First-principles data

diffusion of subsurface O toward the stepped Ir(211) surface, 4 O adatoms per cell (5.5 per nm²), the least tightly bound one going from its lowest-energy absorbed state 2.15–4.3 Å deep to the lowest-energy one up to 2.15 Å deep, the rest staying on the surface
functional: RPBE + harmonic transition-state theory on rescaled rev-vdW-DF2 geometries and vibrations
remark: not checked against measurements
log10 of the rate constant in s⁻¹ (200 °C): -7.7
log10 of the rate constant in s⁻¹ (300 °C): -4.0
log10 of the rate constant in s⁻¹ (400 °C): -1.5

aqueous cleavage of the Si-N bond of Si(OSi(OH)3)(OH)2-NHSiH3 (a cluster model of nitride with silica on it) by water (helped by NH3), explicit solvation by 3 further H2O, 1 mol dm⁻³ etchant, by an associative mechanism
functional: ωB97M-V/SMD//B3LYP-D4
remark: this method missed its lab check; ωB97M-V's Si-N barriers are far below those from measured etch rates
gas-phase electronic part of the Gibbs energy barrier at 25 °C: -74.2 kJ/mol
continuum solvation part of the Gibbs energy barrier at 25 °C: 45.5 kJ/mol
zero-point part of the Gibbs energy barrier at 25 °C: 17.7 kJ/mol
thermal enthalpy part of the Gibbs energy barrier at 25 °C: -10.7 kJ/mol
entropic (-TΔS) part of the Gibbs energy barrier at 25 °C: 81.0 kJ/mol

substitutional Al at a Si dangling-bond site with two C and one N back bonds near the nitrided SiO2/4H-SiC(11-20) interface, 0.7 Å on the 4H-SiC side of interface 2
functional: HISS
remark: one site in one model; shallow levels aren't counted
stable charge with the Fermi level at the VBM of 4H-SiC: 0.00 e
stable charge with the Fermi level at the CBM of 4H-SiC: -1 e

a single Na adatom on W(100)
functional: transition-state theory on PBEsol with r²SCAN+rVV10's prefactor
remark: the same calculation in r2SCAN+rVV10 missed its lab check on barriers; only a scale, as the barrier is under 3 kT
rate per path of hopping in the second easiest direction (400 °C): 1.2e+11 s⁻¹

formation of RuH(SiH3O)F4 from RuOF4 and SiH4 via gas-phase addition
functional: r²SCAN-D4//ωB97X-D3(BJ)
remark: not checked against measurements; spin-contaminated; a species has a lower, rearranged form
reaction enthalpy at 298 K: 26.6 kJ/mol

amorphous HfO2 with 6.7 OH per nm², O atom (bonded to H and C, and to Hf of the surface) of intact adsorbed tBuOH, coverage 0.84 per nm²
functional: r²SCAN ΔSCF on r²SCAN+rVV10 geometries
remark: its lab check passed, but had no case like this; one small patch, and a learned potential made the glass
core-level O 1s binding energy (from the vacuum level of the adsorbate-free surface, calibrated to one measured line): 537.97 eV
core-level O 1s binding-energy shift (relative to the substrate's own line): 3.63 eV
initial-state part of the O 1s shift (relative to the substrate's own line): 2.24 eV
final-state (screening) part of the O 1s shift (relative to the substrate's own line): 1.39 eV

orthorhombic Pca2₁ Hf0.5Zr0.5O2, film orientation (011), +3% biaxial strain, single quasi-random Hf16Zr16O64 supercell, lowest unconstrained path located for switching 32 formula units
functional: r²SCAN+rVV10
remark: not checked against measurements; the path passes a structure below both polar states
switching barrier: 20.5 meV per formula unit

clean (-111) face of ZrO2 in the monoclinic phase, surface O atom (bonded to 2 Zr, and to Co of the adsorbate; level with the adsorbate-free surface's top heavy atom) beside reacted dicobalt hexacarbonyl tert-butylacetylene (rearranged), adsorbed at an areal density of 0.75/nm²
functional: r²SCAN on r²SCAN+rVV10 geometries
remark: other products may be lower
Bader charge of O (ground state): -1.22 e
Bader charge of O (with the core hole, counting its charge): -0.78 e